Simulation summary

At the r2SCAN meta-GGA level, interstitial Li (Li(i)) in melt-quenched amorphous O66.67Hf33.33 (site-averaged, E_F at the VBM, referenced to bcc Li) (remark: the same calculation in HSE06 failed its lab check; a learned potential made the glass) shows an E_form for charge state +1 of -4.13 eV and an E_form for charge state 0 of -0.09 eV. At the r2SCAN meta-GGA level, interstitial H (H(i)) in melt-quenched amorphous O66.67Zr33.33 (site average at E_F = E_v, μ from the H2 molecule) (remark: the same calculation in HSE06 failed its lab check; a learned potential made the glass) shows an E_form for charge state +1 of -2.52 eV, an E_form for charge state 0 of 1.15 eV and an E_form for charge state -1 of 3.53 eV. According to r2SCAN meta-GGA, S incorporated on the O site (SO) in melt-quenched amorphous O63.64La18.18Si18.18 (site average, Fermi energy at the valence band edge, μ from orthorhombic solid S8 and O2 molecules) (remark: the same calculation in HSE06 failed its lab check; a learned potential made the glass) has an E_form for charge state +2 of 1.44 eV, an E_form for charge state +1 of 2.98 eV, an E_form for charge state 0 of 3.58 eV and an E_form for charge state -1 of 8.25 eV. At the r2SCAN meta-GGA level, an interstitial Ru atom in a-O-In-Ga-Zn (14.3 at.% In, 14.3 at.% Ga and 14.3 at.% Zn, balance O) (averaged over sites, E_F = E_VBM, μ_Ru from hcp Ru) (remark: the same calculation in HSE06 failed its lab check; a learned potential made the glass) shows an E_form for charge state +3 of -1.71 eV, an E_form for charge state +2 of -0.51 eV and an E_form for charge state +1 of 1.63 eV. According to r2SCAN meta-GGA, Ge incorporated on the Al site (GeAl) in melt-quenched amorphous O62.5Al25Hf12.5 (mean across sites, Fermi energy at the valence band edge, with elemental germanium and fcc aluminum as reference phases) (remark: the same calculation in HSE06 failed its lab check; a learned potential made the glass) has an E_form for charge state +1 of 2.38 eV, an E_form for charge state 0 of 5.62 eV and an E_form for charge state -1 of 8.01 eV. According to HSE06 hybrid DFT, interstitial Cl (Cl(i)) in melt-quenched amorphous O60Al40 (site average at E_F = E_v, μ from the Cl2 molecule) (remark: this method failed its lab check; a learned potential made the glass) has an E_form for charge state +1 of 0.49 eV, an E_form for charge state 0 of 2.40 eV and an E_form for charge state -1 of 3.65 eV. At the r2SCAN meta-GGA level, Sn on Si's site in amorphous Si4O5N2 (mean over sites, Fermi level at the valence band's top, against grey Sn and Si) (remark: the same calculation in HSE06 failed its lab check in oxides; a learned potential made the glass) shows an E_form for charge state +1 of 4.78 eV, an E_form for charge state 0 of 4.43 eV, an E_form for charge state -1 of 7.12 eV and an E_form for charge state -2 of 9.67 eV. According to r2SCAN meta-GGA, interstitial Fe (Fe(i)) in melt-quenched amorphous O71.43Ta28.57 (site-averaged, E_F at the VBM, referenced to bcc Fe) (remark: the same calculation in HSE06 failed its lab check; a learned potential made the glass) has an E_form for charge state +4 of -6.19 eV, an E_form for charge state +3 of -6.04 eV, an E_form for charge state +2 of -4.43 eV, an E_form for charge state +1 of -1.26 eV and an E_form for charge state 0 of 2.40 eV.